adsorbed CH3CH2CH2CH2 on Ir(111) was studied in rev-vdW-DF2, where its net Bader charge on the adsorbate equals -0.02 e, its work function change on adsorption (one adsorbate per 1.03 nm²) equals -0.74 eV and its highest harmonic wavenumber of the adsorbate equals 3009 cm-1.
the formation of solid CoSi2 from gaseous Co(CO)4 and Si2H6 with release of 4 CO(g) and 3 H2(g) was studied in rev-vdW-DF2 (remark: this method missed its lab check, putting depositions too far uphill), where its electronic reaction energy equals 0.46 eV, its reaction free energy with each gas at 1 bar (200 °C) equals -2.59 eV, its reaction free energy with each gas at 1 bar (300 °C) equals -3.16 eV and its reaction free energy with each gas at 1 bar (400 °C) equals -3.74 eV.
Within rev-vdW-DF2, the band of the Si-O stretch of O bonded to Hf and Si (mixed with the antisymmetric Hf-O stretch of O bonded to Hf and Si; the 2nd highest in wavenumber of 3 such; one mode per cell) at the reacting site after the step O-H* + (O)2HfCl2* → (O)3HfCl* + HCl (earlier: HfCl4 binds at O-H and loses Cl as HCl, then the grafted group loses Cl as HCl to another O-H) on amorphous SiO2 with 4.1 OH/nm² (supercell cross-section 1.5 nm²) (remark: such values missed their lab check in r2SCAN+rVV10; one small patch, and a learned potential made the glass; the product may have lower forms) is found to have a harmonic wavenumber of 963 cm-1.
the isolated neutral Ar–Zn diatomic system (most stable electronic state found within the spin-unrestricted approach) was studied in scalar-relativistic r2SCAN, where its expectation value of S² (1.8 Å apart) equals 0.00, its expectation value of S² (2 Å apart) equals 0.00, its expectation value of S² (2.2 Å apart) equals 0.00, its expectation value of S² (2.4 Å apart) equals 0.00, its expectation value of S² (2.6 Å apart) equals 0.00 and its expectation value of S² (2.8 Å apart) equals 0.00.
Within r2SCAN+rVV10, (0001)-oriented wurtzite Al0.75Y0.25N between short-circuited niobium-terminated NbN(111) electrodes (NbN in the rock-salt structure constrained to the film's in-plane cell, ordered alloy 8 cationic layers thick with minority cations along zigzag chains, one domain, sharp interfaces, polarization directed away from the electrode next to the first layer) (remark: not checked against measurements; the electrode is strained by up to 7.4%; an electrode reconstructed) is found to have an out-of-plane polar cation-anion offset in cation plane 1 of 0.56 Å, an out-of-plane polar cation-anion offset in cation plane 2 of 0.58 Å, an out-of-plane polar cation-anion offset in cation plane 3 of 0.57 Å, an out-of-plane polar cation-anion offset in cation plane 4 of 0.57 Å, an out-of-plane polar cation-anion offset in cation plane 5 of 0.57 Å and an out-of-plane polar cation-anion offset in cation plane 6 of 0.58 Å.
Within r2SCAN+rVV10, w-GaN:La with La at 33.3% of cation sites (single-domain (0001) epitaxial film, +1% biaxial strain, alloy modeled by one Ga32La16N48 SQS) (remark: not checked against measurements) is found to have an elastic constant C11 of 174 GPa, an elastic constant C12 of 100 GPa, an elastic constant C13 of 96 GPa, an elastic constant C33 of 199 GPa and an elastic constant C44 of 38 GPa.
Within LAK on r2SCAN geometries, an O atom (bonded to 3 Ga; 2.23 Å from the defect) at an O vacancy holding one H (charge -1; as H on metal; the missing O was bonded to 2 In and 2 Ga; nearest metals Ga at 2.0 Å, In at 2.1 Å, In at 2.2 Å, Ga at 2.2 Å and In at 3.5 Å) in amorphous In-Ga-Zn oxide (In:Ga:Zn = 3:2:1) (remark: such values missed their lab check; a learned potential made the glass; metals trap two of the electrons, and in HSE06 such forms are almost never as stable as charge +1) is found to have a quadrupole coupling C_Q of ¹⁷O of 5.17 MHz.
a single N atom on hydroxylated monoclinic-phase ZrO2(-111) with a bridging OH density of 4.5 nm⁻² (adsorbate loading of 0.75 per nm²) was studied in r2SCAN+rVV10, where its deformation energy of the surface equals 0.81 eV, its interaction energy of the deformed adsorbate and surface equals -2.39 eV, its nonlocal dispersion term of the adsorption energy equals -0.13 eV, its zero-point energy change on adsorption equals 0.08 eV and its highest harmonic wavenumber of the adsorbate equals 957 cm-1.